Calculations on RuPoBr6 (space group Cm) with r2SCAN+rVV10 yield a formation energy of -0.39 eV per atom. With r2SCAN+rVV10, we obtain for Sc2Te2S (space group C2/c) a volume of 26.6 Å³ per atom. Calculations on the (211) surface of SrMn3O4 (space group P-43m) with r2SCAN yield a surface energy of 0.84 J/m². Calculations on BaW2O7 (space group C2/c) with r2SCAN yield a volume of 13.5 Å³ per atom. Calculations on CSb3 (space group Pmma) with r2SCAN+rVV10 yield a formation energy of 0.30 eV per atom. Calculations on Zn3Be2O5 (space group P2_1) with r2SCAN yield a density of 5.14 g/cm³, an energy above competing phases of 38 meV/atom and a cohesive energy of 4.76 eV/atom. Calculations on Cd3IrO6 (space group R-3) with r2SCAN yield a formation energy of -1.02 eV per atom. Calculations on the (101) surface of L10 FePt (space group P4/mmm) with r2SCAN yield a surface energy of 1.85 J/m². With r2SCAN, we obtain for Ta12CrAl5C6 (space group P-62m) a magnetic moment of 0.00 μB per atom. Calculations on Ni7Cu (space group Fm-3m) with r2SCAN yield a largest atomic moment of 0.81 μB, a magnetisation of 0.64 T, a size of the spin polarisation at Fermi level of 73 % and a lead of parallel spins over the best other order of 54 meV per magnetic atom. Calculations on Au4S (space group Cmme) with r2SCAN+rVV10 yield a magnetic moment of 0.00 μB per atom. With r2SCAN, we obtain for ZrRe6B3 (space group P6_3mc) a density of 16.50 g/cm³, an energy above competing phases of 123 meV/atom, a cohesive energy of 7.14 eV/atom and a states at Fermi level of 0.47 per eV per atom. With r2SCAN+rVV10, we obtain for the (100) surface of Rh2WO6 (space group P42/mnm) a surface energy of 1.88 J/m². With r2SCAN, we obtain for the (100) surface of TiMo2Fe2Ru4Zn2Sb (space group I4/mmm) a work function of 4.54 eV. With r2SCAN, we obtain for In2Ge3N4 (space group R-3m) a formation energy of 0.12 eV per atom. With the RPA on the bulk modulus (on r2SCAN's orbitals), we obtain for TaNb3N4 (space group P-6) a bulk modulus by the RPA of 305 GPa.